| formula | space group | system | theory | remark | result |
|---|---|---|---|---|---|
| Ta3W | Immm | sheared by +5.4% between the [100] and [010] axes | EAM (force field) | - | strain energy per atom 15.99 meV/atom; stress in shear 5.481 GPa |
| RuCo2NiAl4 | P4/mmm | +2.4% equibiaxial strain in (100) | SevenNet-0 (machine-learned potential) | - | strain energy per atom 6.797 meV/atom; mean biaxial stress (tension positive) 3.937 GPa |
| Na4AlGaF10 | C2/m | sheared by +1.8% between the [100] and [010] axes | PET-OMat-S (machine-learned potential) | - | strain energy per atom 0.225 meV/atom; stress in shear 0.303 GPa |
| Nb (niobium) | - | sheared by +5.4% between the [110] and [001] axes | GFN1-xTB (tight binding) | - | strain energy per atom 6.198 meV/atom; stress in shear 2.200 GPa |
| Fe4Ni3 | I4/mmm | -3.6% axial strain in the [001] direction | PET-OMat-S (machine-learned potential) | - | strain energy per atom 7.298 meV/atom; uniaxial stress (tension positive) -5.143 GPa |
| Sn3Mg2Se2Te3 | Immm | +0.75% biaxial strain in the (001) plane | PET-MAD-S 1.6 (machine-learned potential) | - | strain energy per atom 0.829 meV/atom; mean biaxial stress (tension positive) 0.629 GPa |
| Ba2CdN2 | I4/mmm | -0.5% uniaxial strain along [110] | r²SCAN | - | strain energy per atom 0.196 meV/atom; uniaxial stress (tension positive) -0.390 GPa |
| KLaSn2O6 | P4/mmm | +1.2% axial strain in the [100] direction | SCAN | - | strain energy per atom 1.478 meV/atom; uniaxial stress (tension positive) 3.086 GPa |
| Sr3V2O8 | R-3m | +1% biaxial strain in the (10-10) plane | GGA-PBEsol | - | strain energy per atom 1.315 meV/atom; mean biaxial stress (tension positive) 1.655 GPa |
| Co2ZrSi2 | I4/mmm | +3% (100) biaxial strain, out-of-plane dimension fixed | r²SCAN | doubtful | strain energy per atom 32.16 meV/atom |
| ScBr2I | C2/m | +1.2% equibiaxial strain in (001) | PET-MAD-S 1.6+D3(BJ) (machine-learned potential) | - | strain energy per atom 1.416 meV/atom; mean biaxial stress (tension positive) 0.553 GPa |
| AgSe2O5 | C2/c | -4.5% equibiaxial strain in (001) | optPBE-vdW | - | strain energy per atom 10.89 meV/atom; mean biaxial stress (tension positive) -2.137 GPa |